rev-vdW-DF2 predicts that CH3CHCH adsorbed on Si-terminated NiSi2(111) has a total net Bader charge summed over the adsorbate atoms of -0.65 e, a work-function difference between the surface with and without the adsorbate, one adsorbate per 1.15 nm² of -0.39 eV and a largest harmonic frequency of the adsorbed species of 3026 cm-1.

ωB97X-D3(BJ) predicts that the transition state of the gas-phase ligand exchange SiH2I2 + SiH3N(CH3)2 → SiHI2N(CH3)2 + SiH4 (singlet path) has a length of the breaking Si–H bond of 1.77 angstrom, a Mayer bond order of the scissile silicon–hydrogen bond of 0.41, a length of the breaking Si–N bond of 1.99 angstrom, a Mayer bond order of the scissile silicon–nitrogen bond of 0.57, a distance between the Si and N atoms of the bond being made of 1.82 angstrom and a Mayer's bond order for the nascent silicon-nitrogen bond of 0.84.

r2SCAN+rVV10 predicts that rearranged bare β-Si3N4(0001) after 3-for-1 replacement of nitrogen by fluorine (5.3 N replaced per nm²) (1.50 nm² surface cell) (remark: a rebuilt layer, which a real surface needn't reach) has a vacuum-referenced VBM of the slab's upper half of -8.19 eV and a lowest unoccupied state in the upper half of the slab, referenced to the vacuum level of -2.29 eV.

optB88-vdW//rev-vdW-DF2 gives the decomposition of adsorbed SiI2OCH(CH2N(CH3)2)(CH3) to adsorbed dmap and adsorbed SiI2 on the Ni/Si-terminated (111) surface of NiSi (dmap: 1-dimethylamino-2-propoxide) (remark: the same calculation in rev-vdW-DF2 missed its lab check) an E_TS − E_IS, with the adsorbed reactant as initial state of 0.57 eV.

r2SCAN meta-GGA gives an O atom (bonded to 3 In and 1 Zn; 2.53 Å from the defect) at an O vacancy holding one H (charge -1; as H on metal; the missing O was bonded to 3 In and 1 Zn; nearest metals Zn at 1.7 Å, In at 2.0 Å, In at 2.3 Å, In at 2.3 Å and Zn at 3.0 Å) in InGaZnO4 in the amorphous phase (remark: not checked against measurements; a learned potential made the glass; it may ionize in a larger cell; metals trap two of the electrons, and in HSE06 such forms are almost never as stable as charge +1; without the cell's charged background, about 0.2 eV higher per unit of positive charge; with the core hole its sign may differ) an initial-state chemical shift of the O 1s binding energy from its mean in the defect-free film of 0.14 eV and an initial-state contribution to the O 1s binding energy shift, referenced to the same atom with no defect present of 0.05 eV.

r2SCAN+rVV10 gives a C atom (in C14H17Ru; bonded to H, 2 C and Ru, and to Ru of the surface) of reacted Ru(EtCp)2 (split into C14H17Ru (on Al and Ru) and H (on Ru)) on bare RuAl(110) surface (adsorption density 1.00 nm⁻²) (remark: other products may be lower) a bond distance R(C–H) of 1.12 angstrom, a length of the shortest carbon–carbon bond of 1.43 angstrom, a largest bond length d(C–C) of 1.46 angstrom, a bond distance R(C–Ru) of 2.23 angstrom, a d(C–Ru_surf) of 2.29 angstrom and a Δz above the uppermost heavy atom of the adsorbate-free surface of 2.2 angstrom.

CCSD(T)//ωB97X-D3(BJ) gives gaseous ZrMe(OMe) (name: methoxo(methyl)zirconium) (remark: not checked against measurements) an E(neutral) − E(anion) at the anion's equilibrium geometry of 0.84 eV.

transition-state theory on optB88-vdW//r2SCAN+rVV10 predicts that the reaction [C5H5N]* + Ru(dmbd)(CO)3 → [C5H5N]Ru(dmbd)(CO)2* + CO (Ru(dmbd)(CO)3 = tricarbonyl(2,3-dimethylbutadiene)ruthenium) at a full inhibitor layer of pyridine (bound by pyridine → pyridine*; 2.5 per nm²) on bare ruthenium(0001) (cell footprint 1.57 nm², gas pressure set to 10 Pa) (remark: not checked against measurements; with estimated vibrations) has an Arrhenius activation energy of the gaseous product's desorption step, 250 °C of 0.26 eV and a log10 of the desorption rate constant of the gaseous product in s⁻¹ at 250 °C of 12.6.

r2SCAN ΔSCF predicts that N on Se's site next to interstitial H in 2H-WSe2 (P63/mmc) (2H polytype, at the measured lattice, charge 0, atom: Se with 3 W at 2.52 to 2.54 Å, 3.2 Å from the defect) (remark: such values missed their lab check, which had only other elements) has a Se 3d BE shift vs. pristine crystal of -0.04 eV, an initial-state component of the selenium 3d XPS chemical shift, referenced to the defect-free host of -0.04 eV and a screening contribution to the Se 3d binding-energy shift with respect to the pristine crystal of 0.00 eV.

HSE06 on r2SCAN geometries gives Si:Bi (Fd-3m, [Bi] = 3.9×10²⁰ cm⁻³, 0.781% of Si sites) (without spin-orbit coupling, periodic arrangement of neutral dopant atoms, undoped bulk r2SCAN cell dimensions) (remark: not checked against measurements) an rms electron–impurity matrix element times supercell volume at momentum transfer 0.58 Å⁻¹, 0.04 eV from the band edge of 51 eV Å³.

r2SCAN+rVV10 predicts that ZrO2:Sc,F (antipolar Pbca, Sc = 12.5% of cations, F = 6.25% of anions) (fully relaxed, single Zr28Sc4O60F4 SQS) has an average AIM (Bader) charge of Sc of 2.14 e, an average AIM (Bader) charge of Zr of 2.69 e, an average AIM (Bader) charge of O of -1.34 e and an average AIM (Bader) charge of F of -0.82 e.

r2SCAN+rVV10//rev-vdW-DF2 predicts that the reaction Ti(CH3CH(CH3)O)4(NH2)* + H* → Ti(CH3CH(CH3)O)3(NH2)* + CH3CH(CH3)OH* on N/Ti-terminated TiN(100) (remark: this method puts whole depositions too far uphill) has a reaction energy E_rxn, non-interacting separate adsorbates of 0.58 eV.

r2SCAN meta-GGA gives InGaZnO4:Al (R3m) at a doping concentration of 7.7×10²⁰ cm⁻³ (6.25% of Ga replaced) (ordered uncharged dopants in a crystal with separate gallium and zinc layers, r2SCAN-optimized lattice of the undoped material, spin-orbit effects ignored) (remark: not checked against measurements) an rms electron–impurity matrix element times supercell volume at momentum transfer 0.60 Å⁻¹, 1.09 eV from the band edge of 34 eV Å³.

LAK on r2SCAN geometries predicts that an O atom (neighbours In at 2.11 Å (which has 6 O), In at 2.12 Å (4 O), In at 2.20 Å (5 O), In at 2.20 Å (6 O); 2.68 Å from the defect) at an O vacancy holding one H (charge +1; as H on metal; the missing O was bonded to 4 In; nearest metals In at 2.2 Å, In at 2.2 Å, In at 2.3 Å, In at 2.3 Å and In at 3.4 Å) in In-Ga-Zn oxide (amorphous, 10:1:1 metal atomic ratio) (remark: such values missed their lab check; a learned potential made the glass) has a ¹⁷O quadrupole coupling constant (C_Q) of -1.89 MHz and a quadrupole asymmetry parameter η of 0.80.

rev-vdW-DF2 predicts that the band of the rock of CH3 bonded to Si (mixed with the wag of SiH2 bonded to C and Si; 2 modes per cell) at the reacting site after the step SiH3CH3(g) → SiH2CH3* + H* (at the two atoms of one dimer (bare Si and bare Si)) on pristine Si(001)(2×1) (cell area 2.4 nm²) (remark: not checked against measurements; the product may have lower forms) has an absolute IR intensity A per cell (E-field perpendicular to the surface) of 100 km/mol.

r2SCAN meta-GGA predicts that As on Ga's site in zinc-blende GaAs (F-43m) (charge +2) has a Bader partial charge q on one arsenic atom lying 0.0 Å from the defect center of 0.07 e, a 4-atom average of the As net atomic charge (Bader) at 2.5 Å from the defect center of -0.42 e, a 9-atom average of the Ga net atomic charge (Bader) at 4.0 Å from the defect center of 0.66 e and a 3-atom average of the Ga net atomic charge (Bader) at 4.1 Å from the defect center of 0.66 e.

scalar-relativistic LDA gives an isolated pair of neutral N and K atoms (lowest electronic state found, relative to the separate atoms) (remark: not checked against measurements) an interaction energy at a separation of 1.4 Å of 2.627 eV, an interaction energy at a separation of 1.5 Å of 1.565 eV, an interaction energy at a separation of 1.6 Å of 0.906 eV, an interaction energy at a separation of 1.8 Å of -0.276 eV, an interaction energy at a separation of 2 Å of -1.181 eV and an interaction energy at a separation of 2.2 Å of -1.462 eV.

ωB97M-V//ωB97X-D3(BJ) predicts that the gas-phase dissociative ionization e⁻ + ZrCpH → ZrCp + H⁺ + 2 e⁻ (remark: not checked against measurements; a ground state's spin is unsure) has a thermodynamic energy threshold E_thr at 0 K of 16.70 eV.

RPBE//r2SCAN+rVV10 gives the etch step ClF3(g) → ClF2 (on 1 O) + F (on 1 Mo) (ClF3 breaking its Cl-F bond) on clean α-MoO3(010) surface (1.29 nm² surface cell) (remark: not checked against measurements; the slab may be too thin) a ΔE_ads before reaction (negative if bound) of 0.31 eV and a reaction energy referenced to the separated reactants of 0.84 eV.

transition-state theory on optB88-vdW//r2SCAN+rVV10 predicts that the reaction [C8H20NSi]* + HfCp(NMe2)3 → NMe2* + [C8H20NSi]Hf(C5H5)(NMe2)2* (HfCp(NMe2)3 = (cyclopentadienyl)tris(dimethylamido)hafnium) at a full inhibitor layer of butyl(dimethylamino)dimethylsilane (bound by SiMe2(nBu)(NMe2) → SiC8H20N* + ½ H2; 2.0 per nm²) on bare W(110) (1.48 nm² cell, gas at 10 Pa) (remark: not checked against measurements; a structure isn't fully relaxed; from a constrained structure, not a true saddle; the final products' energy is unknown; with estimated vibrations) has a log10(r_net / s⁻¹) per site at 150 °C, competing reactions neglected of -50.4, a log10(r_net / s⁻¹) per site at 250 °C, competing reactions neglected of -42.1 and a log10(r_net / s⁻¹) per site at 350 °C, competing reactions neglected of -36.5.

a mean-field microkinetic model on r2SCAN+rVV10//rev-vdW-DF2 (worse than guessing on published processes) gives thermal ALD of NiAl on Al/Ni-terminated NiAl(110) from Ni(CH2CHCH2)2, then Al(N(CH3)2)3, then H2 (doses: 10 Pa for 2 s then 100 Pa for 10 s then 100 Pa for 10 s, with 5 s purges) (remark: this model missed its lab check; growth from the precursor alone may be false; the model has no sink for the precursor's carbon, so any that stays limits growth; self-limited growth) a net growth per cycle (GPC) of Al at 300 °C of 2.2 atoms/nm², a net growth per cycle (GPC) of Ni at 300 °C of 2.0 atoms/nm², a net growth per cycle (GPC) of Al at 400 °C of 2.4 atoms/nm² and a net growth per cycle (GPC) of Ni at 400 °C of 1.8 atoms/nm².

r2SCAN meta-GGA gives a free-standing 0.21 nm thick (0001) film of hexagonal VSi2 (vanadium disilicide) (#180) (1 monolayer, 300 K, transport along [11-20]) (remark: not checked against measurements; magnetic here, unlike the bulk, perhaps spuriously) a width-normalized ballistic conductance at ΔE_F = -0.2 eV of 4.04 G₀/nm, a width-normalized ballistic conductance at ΔE_F = -0.1 eV of 3.81 G₀/nm, a width-normalized ballistic conductance at ΔE_F = +0.1 eV of 4.02 G₀/nm and a width-normalized ballistic conductance at ΔE_F = +0.2 eV of 4.14 G₀/nm.

DFT-LDA gives the polar Pca2₁ phase of HfO2 with 3.12 cat.% Sr and compensating vacancies on 1.56% of O sites (epitaxially strained to the (111) plane of the polar phase at -1% biaxial strain, in its own lowest-energy orientation, single Hf31SrO63 SQS) (remark: not checked against measurements) a ΔE relative to the polar Pca2_1 film of 0.0 meV per formula unit.

HISS gives an O vacancy near the interface of SiO2 on Si0.75Ge0.25(001) at the in-plane lattice constant of Si (site with bonds to 2 Si in the amorphous SiO2 layer, 5.6 Å from interface 2, E_F at the top of the Si0.75Ge0.25 valence band, with respect to O2 molecules) (remark: one site in one model; not checked against measurements) a formation energy of the 0 charge state of 6.13 eV.

ωB97M-V//ωB97X-D3(BJ) gives the gas-phase dissociation BMe2(OSiH3)⁺ → BMe2 + SiH3O⁺ (rearranged) (remark: not checked against measurements) an energy change on dissociation at 0 K of 3.13 eV.

DFT (PBEsol) predicts that orthorhombic TiSi2 (titanium disilicide) (#70) (C54 structure, b < a < c, uniaxial strain perpendicular to (001), in-plane lattice parameters fixed) (remark: past the first instability in r2SCAN) has a true tensile stress at 30% strain of 30.5 GPa.

transition-state theory on r2SCAN+rVV10 predicts that the reaction NH2* + H* → NH3(g) (recombinative desorption) at two neighbouring top atoms (Ga-NH2 and Ga-H) on (0001) surface of GaN with hydrogen coverage outside the reaction site and a single silicon atom in the nearest like top-layer position not bonded to that site (0.75 ML H coverage, 1.05 nm² surface cell) (remark: this method missed its lab check on barriers; a higher saddle may lie on the way; the products lie above the transition state; the surface rearranged as it relaxed) has a log10[k(700 °C)/s⁻¹] of 4.9, a log10[k(900 °C)/s⁻¹] of 6.5 and a log10[k(1100 °C)/s⁻¹] of 7.6.

r2SCAN+rVV10 with HSE06 band edges gives Sr on Mo's site in 2H-MoS2 (P63/mmc) (remark: a lower state may be missing) a (−/2−) defect level above the top of the valence band of 0.94 eV and a (−/2−) defect level below the bottom of the conduction band of 0.54 eV.

B2GP-PLYP-D3(BJ)//ωB97X-D3(BJ) predicts that the gas-phase dissociative ionization e⁻ + Se(OH)(OMe) → Se(OH) + OCH3⁺ (rearranged) + 2 e⁻ (remark: not checked against measurements) has a thermodynamic energy threshold E_thr at 0 K of 9.58 eV.

harmonic transition-state theory on optB88-vdW//rev-vdW-DF2 predicts that *SiBr3 → *SiBr2 + *Br on NbSi2(10-12) (Si-terminated) (remark: the same calculation in rev-vdW-DF2 missed its lab check on barriers; no saddle was found on the path) has a log10 k_fwd (s⁻¹) at 200 °C of 11.9, a log10 k_fwd (s⁻¹) at 300 °C of 12.2, a log10 k_fwd (s⁻¹) at 400 °C of 12.4 and a log10 of the backward rate constant in site⁻¹ s⁻¹ at 300 °C and unit coverages of 9.0.

HISS predicts that an O vacancy near the interface of Si4O5N2 on Si(001) (2.8 Å into the amorphous Si4O5N2 from interface 1, at a site bonded to 2 Si) (remark: one site in one model; one charge is only metastable; the same calculation in HSE06 missed its lab check) has a thermodynamic transition level ε(+2/+1) relative to the Si valence band maximum of -0.20 eV.

ωB97M-V//r2SCAN+rVV10 predicts that the reaction Al(CO)* + 3 F* → Al vacancy + AlF3(CO)(g) at a top Al atom (originally bonded to 5 F) on α-AlF3(01-12) at its fivefold site (1.92 nm² cell) (remark: not checked against measurements) has an energy to desorb the etch product of 5.74 eV.